crystal	system	theory	remark	reaction energy for filling the oxygen vacancy with ½N$_2$ (charge state 0 → -1, Fermi level at the CBM, negative if favorable) [eV]	reaction energy for filling the oxygen vacancy with ½N$_2$ (charge state +2 → -1, Fermi level at the CBM, negative if favorable) [eV]
substitutional N at the O site in amorphous InGaZnO$_4$ quenched at 3 K/ps	at an O site originally bonded to Ga at 1.89 Å, Ga at 1.89 Å, Ga at 1.92 Å	HISS	a learned potential made the glass; not checked against measurements, and a related check on crystals missed; one site in one model	-0.50	0.40
N_O defect in a-In-Ga-Zn-O with a cation ratio of In:Ga:Zn = 1:3:2	at an O site originally bonded to Ga at 1.79 Å, Zn at 1.94 Å, Zn at 2.10 Å, In at 2.41 Å	DFT-r2SCAN	a learned potential made the glass; not checked against measurements, and a related check on crystals missed; one site in one model	1.09	0.06